1. Ga2TeSe (P3m1), neutral Ga vacancy (site 4 of 8), 48-atom cell, from the pure elements: PBE+D3(BJ) formation energy 1.6 eV
2. AgCuAl (Imm2), neutral Al-on-Cu antisite defect (AlCu), 27 atoms per supercell, pure elements as reference: AM05 (remark: doubtful: it includes the strain energy of another functional's geometry) formation energy 0.4 eV
3. W3MoS4Se4 (P1), neutral Se vacancy (site 4 of 4), 24-atom cell, from the pure elements: MACE-MPA-0+D3(BJ) (machine-learned potential) formation energy 2.7 eV
4. ordered CdS0.1Se0.9 (P1), neutral interstitial Se (Se_i), 40 atoms per supercell, pure elements as reference: PET-OMat-S (machine-learned potential) formation energy 1.4 eV
5. B3 zirconium monocarbide, neutral Zr-site vacancy (VZr), C-rich limit, 32-atom supercell: SevenNet-l3i5 (machine-learned potential) formation energy 6.4 eV
6. ferroelectric LiTaO3 (R3c), neutral O vacancy, 40-atom cell, from the pure elements: optB88-vdW (remark: doubtful: it includes the strain energy of another functional's geometry) formation energy 6.9 eV
7. Ga2AlInO6 (R3), neutral Al-on-In antisite defect (AlIn), 40 atoms per supercell, pure elements as reference: DFT (PBEsol) formation energy -3.5 eV
8. GaAl2As3 (P3m1), neutral As-site vacancy (VAs) (next to 1 Al and 3 Ga), 24 atoms per supercell, pure elements as reference: WC (remark: doubtful: it includes the strain energy of another functional's geometry) formation energy 3.0 eV
9. Pt2Ga3 (P-3m1), neutral Ga-site vacancy (VGa) (6-fold site), Pt-rich limit, 30-atom supercell: PET-OMat-S (machine-learned potential) formation energy 0.1 eV
10. B6P (boron subphosphide) (R-3m), neutral O in an interstitial position (O_i), P-rich limit, 28-atom supercell: MS2 (remark: doubtful: it includes the strain energy of another functional's geometry) formation energy -0.8 eV
11. Mg2ZnO3 (P21/m), neutral O vacancy (next to 3 Mg and 3 Zn), 24-atom cell, from the pure elements: SevenNet-0 (machine-learned potential) formation energy 5.5 eV
12. Rb2Li2SeS (P21/m), neutral S vacancy, 24-atom cell, from the pure elements: r2SCAN meta-GGA formation energy 5.1 eV
13. CeAl2 (Fd-3m), neutral Ce-on-Al antisite, 24-atom cell, Ce-rich: MACE-MPA-0 (machine-learned potential) formation energy 0.9 eV
14. Al2AsPO8 (P222), neutral interstitial O (O_i), 24 atoms per supercell, pure elements as reference: SevenNet-l3i5+D3(BJ) (machine-learned potential) formation energy 1.0 eV
15. K2GeF6 (potassium fluorogermanate) (P-3), neutral F-site vacancy (VF), 27 atoms per supercell, pure elements as reference: vdW-DF-cx (remark: doubtful: it includes the strain energy of another functional's geometry) formation energy 4.8 eV
16. ordered Cd0.8Zn0.2Te (Cm), neutral Te-site vacancy (VTe) (site 1 of 5), 30 atoms per supercell, pure elements as reference: r2SCAN meta-GGA formation energy 2.8 eV
17. Te5Se7 (P1), neutral Se-site vacancy (VSe) (site 5 of 7), Se-rich limit, 36-atom supercell: PBEsol+D3(BJ) (remark: doubtful: it includes the strain energy of another functional's geometry) formation energy 1.3 eV
18. LaYO3 (lanthanum yttriate) (C2/m), neutral O-site vacancy (VO) (site 1 of 3), 30 atoms per supercell, pure elements as reference: MACE-MPA-0 (machine-learned potential) formation energy 6.0 eV
19. ordered LiCl0.75Br0.25 (Cmmm), neutral Li-site vacancy (VLi) (next to 1 Br and 5 Cl), 32 atoms per supercell, pure elements as reference: DFT (PBE) formation energy 4.3 eV
20. Mo4SSe4Te3 (P3m1), neutral S-site vacancy (VS), 48 atoms per supercell, pure elements as reference: MACE-MPA-0+D3(BJ) (machine-learned potential) formation energy 3.5 eV
21. LaBC (I4mm), neutral B-site vacancy (VB), 24 atoms per supercell, pure elements as reference: DFT (PBEsol) formation energy 0.5 eV
22. Ga7P4As3 (R3), neutral Ga-site vacancy (VGa) (site 3 of 3), 42 atoms per supercell, pure elements as reference: MACE-MPA-0 (machine-learned potential) formation energy 2.7 eV
23. ordered Mg0.4Zn0.6O (R3m), neutral interstitial Mg (Mg_i), 30 atoms per supercell, pure elements as reference: DFT (PBE) formation energy 0.7 eV
24. distorted 1T-niobium(IV) telluride, neutral Nb-site vacancy (VNb) (site 1 of 2), Nb-rich limit, 27-atom supercell: DFT (PBE) (remark: doubtful: it includes the strain energy of another functional's geometry) formation energy 2.7 eV
25. NaLiTa2O4 (P-3m1), neutral Na-on-Li antisite, under -0.8% of biaxial strain in the (0001) plane, 32-atom cell, from the pure elements: PET-OMat-S (machine-learned potential) formation energy 1.0 eV
26. NbWS3Te (P3m1), neutral W-site vacancy (VW), +0.8% biaxial strain in the (0001) plane of the ordered structure, 24-atom supercell, referenced to the pure elements: PET-OMAD-S (machine-learned potential) (remark: doubtful: it includes the strain energy of another functional's geometry) formation energy 3.2 eV
27. Ta2Mo2SSe7 (P3m1), neutral Ta-site vacancy (VTa) (next to 3 S and 3 Se), 36 atoms per supercell, pure elements as reference: r2SCAN meta-GGA (remark: doubtful: it includes the strain energy of another functional's geometry) formation energy 4.1 eV
28. BiInH6 (P4/mmm), neutral H-site vacancy (VH) (next to 2 In), 32 atoms per supercell, pure elements as reference: DFT-LDA (remark: doubtful: it includes the strain energy of another functional's geometry) formation energy 0.0 eV
29. In5AlN2Sb4 (Pm), neutral N-site vacancy (VN) (site 1 of 2), 24 atoms per supercell, pure elements as reference: r2SCAN meta-GGA formation energy 0.1 eV
30. MoRh (R-3m), neutral Rh vacancy, under -1% of biaxial strain in the (0001) plane ({111} on the underlying cubic axes), 32-atom cell, Mo-rich: r2SCAN meta-GGA formation energy 2.9 eV
31. ordered Si0.5Ge0.5 (R3m), neutral Si-site vacancy (VSi) (next to 1 Ge and 3 Si), +2.4% biaxial strain in the (0001) plane (cubic {111}), 32-atom supercell, Si-rich conditions: r2SCAN meta-GGA (remark: doubtful: it includes the strain energy of another functional's geometry) formation energy 3.3 eV
32. GeSb2Te4 (R-3m), neutral Te-on-Sb antisite, 28-atom cell, from the pure elements: DFT-LDA (remark: doubtful: it includes the strain energy of another functional's geometry) formation energy -0.1 eV